Computed values

Compound & Case & Method & Remark & Result \\
\hline
rutile TiO2 with 4 interstitial H and 1 Ti vacancy in 16 formula units & lowest arrangement found, stress-free, space group P1, the ideal rutile cell's axes a ≤ b & PBEsol on r2SCAN+rVV10 geometries & not checked against measurements; the rutile cell can't hold a distortion that may lower it & mean Z*aa(Ti) 6.01 e; average Born effective charge of Ti along the b axis 6.01 e; Born effective charge along c averaged over all Ti ions 7.19 e; mean Z*aa(O) -2.90 e; average Born effective charge of O along the b axis -2.90 e; Born effective charge along c averaged over all O ions -3.46 e \\
tungsten- and nitrogen-doped TiO2 anatase (1 W in place of titanium and 2 N in place of oxygen in 16 formula units) & lowest arrangement found, stress-free, space group Pm, the ideal anatase cell's axes a ≤ b & PBEsol on r2SCAN+rVV10 geometries & not checked against measurements & mean Z*aa(Ti) 6.59 e; average Born effective charge of Ti along the b axis 6.52 e; Born effective charge along c averaged over all Ti ions 5.73 e; mean Z*aa(W) 6.38 e; average Born effective charge of W along the b axis 7.04 e; Born effective charge along c averaged over all W ions 6.11 e \\
La/Sc co-substituted Sr4Ti3O10 (Ruddlesden-Popper phase, 1 La replacing Sr and 1 Sc replacing Ti in 2 f.u.) & lowest arrangement found, stress-free, space group P1, the ideal Ruddlesden-Popper cell's axes a ≤ b & PBEsol on r2SCAN+rVV10 geometries & not checked against measurements; the Ruddlesden-Popper cell can't hold tilts that may lower it & mean Z*aa(Ti) 6.72 e; average Born effective charge of Ti along the b axis 6.73 e; Born effective charge along c averaged over all Ti ions 5.77 e; mean Z*aa(Sc) 4.54 e; average Born effective charge of Sc along the b axis 5.01 e; Born effective charge along c averaged over all Sc ions 4.50 e \\
BaTiO3-based perovskite alloy with 4 Bi on the Ba sublattice and 4 Sc on the Ti sublattice per 8 formula units & one quasi-random cell, stress-free, space group Cc, pseudocubic axes a ≤ b ≤ c & PBEsol on r2SCAN+rVV10 geometries & not checked against measurements & mean Z*aa(Ti) 5.34 e; average Born effective charge of Ti along the b axis 5.34 e; Born effective charge along c averaged over all Ti ions 4.85 e; mean Z*aa(Sc) 4.34 e; average Born effective charge of Sc along the b axis 4.34 e; Born effective charge along c averaged over all Sc ions 4.32 e \\
anatase TiO2 with 2 La for Ti and 1 W for Ti in 8 formula units & lowest arrangement found, stress-free, space group P1, the ideal anatase cell's axes a ≤ b & PBEsol on r2SCAN+rVV10 geometries & not checked against measurements; the anatase cell is probably only metastable; the anatase cell is partly reconstructed & mean Z*aa(Ti) 5.01 e; average Born effective charge of Ti along the b axis 4.96 e; average Born effective charge of La along the b axis 4.47 e \\